Computed values

Crystal, System, Method, Remark, log10 of the relative uptake rate on Ru(0001) versus SiOCH at 150 °C
clean Ru(0001) vs. SiOCH modelled as methylated a-SiO2 with 2.8 Si-CH3/nm² and 1.4 OH/nm², "initial uptake of tricarbonyl(2,3-dimethylbutadiene)ruthenium after the inhibitor acetylacetone (enol) (100 Pa; a layer with a one-molecule gap in each cell wherever it stays), P_prec = 10 Pa", transition-state theory on rev-vdW-DF2//r2SCAN+rVV10 (no better than guessing on published processes), "this method missed its lab check on sticking probabilities; first steps on ideal surfaces, not a film's selectivity; one patch of a glass that a learned potential made; the slab may have a lower form; this approach missed its lab check on selectivity; uptake on Ru(0001) may be too high; uptake on SiOCH may be too low", 14.3